DFT results

r2SCAN+rVV10 gives Ca2Lu2S5 in Amm2, orthorhombic a density of 4.78 g/cm³, an energy above competing phases of 53 meV/atom and a cohesive energy of 5.58 eV/atom. r2SCAN+rVV10 gives Y4BiO4I in P4/mmm, tetragonal a density of 6.43 g/cm³, a cohesive energy of 6.34 eV/atom and a states at Fermi level of 0.18 per eV per atom. r2SCAN+rVV10 gives CsCuCl3 in P4/m, tetragonal a density of 2.60 g/cm³ and a cohesive energy of 3.14 eV/atom. r2SCAN+U gives Mn2F5 in C2/m, monoclinic a density of 3.65 g/cm³. In the lab, Mn2F5 (phase not stated) shows a density of 3.86 g/cm³ (powder, directly measured, not X-ray). r2SCAN+U gives VMoO5 in P4/nmm, tetragonal a density of 3.90 g/cm³ and an energy above competing phases of 21 meV/atom. r2SCAN+rVV10 gives CaCu4P2 in P42/mnm, tetragonal a density of 6.03 g/cm³, an energy above competing phases of -25 meV/atom, a cohesive energy of 4.21 eV/atom and a states at Fermi level of 0.17 per eV per atom. PBE gives NpOsPt in P3m1, trigonal a density of 18.71 g/cm³, an energy above competing phases of 55 meV/atom, a cohesive energy of 6.64 eV/atom and a states at Fermi level of 2.25 per eV per atom. r2SCAN predicts that Ni6SnTeSe in I4mm has a density of 8.69 g/cm³, an energy above competing phases of 28 meV/atom, a cohesive energy of 4.18 eV/atom and a states at Fermi level of 0.55 per eV per atom.